DFT results

trigonal MgSb₂O₆ [P3̄1m, #162]; G0W0+BSE; index of refraction n at a wavelength of 589 nm accounting for electron-hole attraction: 1.892; vs measured: MgSb2O6 (bystromite, P42/mnm): refractive index 1.885 (at 589 nm)
alpha-Si3N4 [P31c]; HSE06+BSE; index of refraction n at a wavelength of 589 nm accounting for electron-hole attraction: 2.096; vs measured: refractive index 2.1 (α, single crystal)
monoclinic ordered Mg₀.₂₅Zn₀.₇₅S₀.₇₅Se₀.₂₅ [Cm, #8]; G0W0+BSE; index of refraction n at a wavelength of 589 nm accounting for electron-hole attraction: 2.397
trigonal GaBN₂ [P3m1, #156]; G0W0+BSE; index of refraction n at a wavelength of 589 nm accounting for electron-hole attraction: 2.240
KAlSe2 [I-42d], at 8 GPa; G0W0+BSE; index of refraction n at a wavelength of 589 nm accounting for electron-hole attraction: 2.391
rhombohedral ordered MgGa₀.₅Al₁.₅O₄ [R3m, #160], under biaxial strain of +2.4% in the (101̄0) plane, other dimensions fixed; G0W0+BSE; index of refraction n at a wavelength of 589 nm accounting for electron-hole attraction: 1.788
trigonal AlBN₂ [P3m1, #156]; G0W0+BSE; index of refraction n at a wavelength of 589 nm accounting for electron-hole attraction: 2.151
tetragonal CdBr₂ [I4̄2d, #122]; G0W0+BSE; index of refraction n at a wavelength of 589 nm accounting for electron-hole attraction: 1.964; vs measured: CdBr2 (R-3m): refractive index 2.027 (at 589 nm, middle principal value)
tetragonal PbCdF₄ [P4/mmm, #123]; HSE06+BSE; index of refraction n at a wavelength of 589 nm accounting for electron-hole attraction: 1.886
orthorhombic BaIn₂B₂O₇ [Cmcm, #63]; HSE06+BSE; index of refraction n at a wavelength of 589 nm accounting for electron-hole attraction: 1.895
orthorhombic MgSiN2 [Pna21]; HSE06+BSE; index of refraction n at a wavelength of 589 nm accounting for electron-hole attraction: 2.151
β-Li₃N; HSE06+BSE; index of refraction n at a wavelength of 589 nm accounting for electron-hole attraction: 2.584; vs measured: Li3N (P6/mmm): refractive index 2.12 (at 589 nm)
rhombohedral ordered AlP₀.₅As₀.₅ [R3m, #160], under biaxial strain of -1.6% in the (101̄0) plane; G0W0+BSE; index of refraction n at a wavelength of 589 nm accounting for electron-hole attraction: 3.163
Zn₂SiO₄ phase II; HSE06+BSE; index of refraction n at a wavelength of 589 nm accounting for electron-hole attraction: 1.859; vs measured: Zn2SiO4 (willemite): refractive index 1.691 (natural mineral)
BaAl2Hf2O8 [P-3], on the lattice of BaAl2Ti2O8; G0W0+BSE; index of refraction n at a wavelength of 589 nm accounting for electron-hole attraction: 1.785
monoclinic Y₂ZnSnO₆ [C2/m, #12], in the Y₂ZnPtO₆ lattice; HSE06+BSE; index of refraction n at a wavelength of 589 nm accounting for electron-hole attraction: 2.049
BiOF [R-3m]; G0W0+BSE; index of refraction n at a wavelength of 589 nm accounting for electron-hole attraction: 2.504; vs measured: BiOF (zavaritskite, P4/nmm): refractive index 2.213 (at 589 nm)
Ba2CdB2O6 [R-3m]; HSE06+BSE; index of refraction n at a wavelength of 589 nm accounting for electron-hole attraction: 1.933
Zn4Si3GeO12 [P-1], at 10 GPa; HSE06+BSE; index of refraction n at a wavelength of 589 nm accounting for electron-hole attraction: 1.976
tetragonal AsGaO₃ [P4mm, #99]; HSE06+BSE; index of refraction n at a wavelength of 589 nm accounting for electron-hole attraction: 2.692
ZnIn2GeO6 [R3], -2.4% uniaxial strain along [0001]; G0W0+BSE; index of refraction n at a wavelength of 589 nm accounting for electron-hole attraction: 2.103
LaAuO2 [Pnnm], +1.5% biaxial strain in the (010) plane; HSE06+BSE; index of refraction n at a wavelength of 589 nm accounting for electron-hole attraction: 2.502
cubic BeTe [F4̄3m, #216], shear strain of +6.75% between the [110] and [001] directions; HSE06+BSE; index of refraction n at a wavelength of 589 nm accounting for electron-hole attraction: 3.023; vs measured: unstrained BeTe (F-43m): refractive index 2.65 (at 589 nm)
cubic Ba₃SnO₅ [P4̄3m, #215], in the Ba₃GeO₅ lattice; G0W0+BSE; index of refraction n at a wavelength of 589 nm accounting for electron-hole attraction: 1.987